DFT results

LDA predicts that a sheet of MgAu2F8 (C2/m) (2 layers) has an ionization potential of 8.2 eV.
r2SCAN gives V_Ga^0 in CuAu-ordered GaAs0.5Sb0.5 (32-site supercell) an average nearest-neighbor outward relaxation at the defect site of -0.276 Å and a maximum host-atom displacement of 0.468 Å.